Q: What does r²SCAN+rVV10 give for a surface W atom (bonded to 10 W, and to N of the adsorbate; 0.1 Å above the adsorbate-free surface's top heavy atom) beside intact adsorbed BuNH2 on adsorbate-free W (110) facet (coverage = 0.88/nm2)?
A: The lower end of the W–W bond-length range is 2.75 angstrom, the W-W bond length (max) is 3.19 angstrom and the tungsten–nitrogen bond distance to the adsorbate is 2.29 angstrom.